Task: estimate the optB86b-vdW result for a substitutional Cd impurity at the Al site (CdAl) (site 4 of 6) in Al2PAs (space group #156) (1 in every 24 substituted).
Answer: calculated largest eigenvalue gap in the neighborhood of the Fermi level 1.200 eV and calculated electronic gap between occupied and empty levels 0.000 eV

Q: What does LDA give for a substitutional Se impurity at the N site (SeN) in Ti2HfCN2 (space group #139) (1 in every 10 substituted)?
A: The DOS near E_F (about ±0.4 eV) is 0.317 states/eV per atom.

Q: What does SevenNet-0 (machine-learned potential) give for a substitutional Si impurity at the Al site (SiAl) (6-fold site) in Co2GaAl2 (space group #156) (1 in every 12 substituted)?
A: The substitutional energy is -0.19 eV.

Q: What does PBEsol give for the neutral Hg vacancy (VHg) (site 2 of 3) in Cd3Hg3Se2Te4 (space group #156) (supercell size: 36 atoms, reference: pure elements) (remark: doubtful: it includes the strain energy of another functional's geometry)?
A: The formation energy is 2.31 eV.